DFT results

Calculations on Fe2PtPdNi4 (space group Pmm2) with r2SCAN yield an E$_f$ of -0.16 eV per atom. Calculations on HgSc₂Zr (space group P4/mmm) with r2SCAN yield an E$_f$ of -0.28 eV per atom. With PBEsol, we obtain for MgLi$_2$SiS$_2$Se$_2$ (space group C2) an E$_f$ of -1.06 eV per atom. Calculations on Sr$_2$SH$_2$ (space group P-3m1) with WC (remark: doubtful: it includes the strain energy of another functional's geometry) yield an E$_f$ of -1.22 eV per atom. Calculations on Zr$_2$PdNi$_3$In$_2$ (space group P-4m2) with LAK (remark: doubtful: it includes the strain energy of another functional's geometry) yield an E$_f$ of -0.38 eV per atom. Calculations on Na$_2$MnI$_6$ (space group Fm-3m) with SevenNet-l3i5 (machine-learned potential) yield an E$_f$ of -0.73 eV per atom. With SevenNet-0 (machine-learned potential), we obtain for YCu$_2$BiO$_2$Se$_2$ (space group Cmm2) (Cmm2-type ordering) an E$_f$ of -1.32 eV per atom. With WC, we obtain for ordered KRu$_2$As$_{1.5}$P$_{0.5}$ (space group Amm2) (remark: doubtful: it includes the strain energy of another functional's geometry) an E$_f$ of -0.42 eV per atom. With SCAN, we obtain for VWSi$_2$C$_4$ (space group P3m1) (remark: doubtful: it includes the strain energy of another functional's geometry) an E$_f$ of 0.04 eV per atom. Calculations on Mn16GaGe (space group C2/m) with LDA (remark: doubtful: it includes the strain energy of another functional's geometry) yield an E$_f$ of -0.02 eV per atom. Calculations on TaPt$_6$Sn (space group P4/mmm) with PET-MAD-S 1.6 (machine-learned potential) yield an E$_f$ of -0.57 eV per atom. With AM05, we obtain for ordered K$_{0.75}$Na$_{0.25}$NbO$_3$ (space group Im-3m) (remark: doubtful: it includes the strain energy of another functional's geometry) an E$_f$ of -2.48 eV per atom.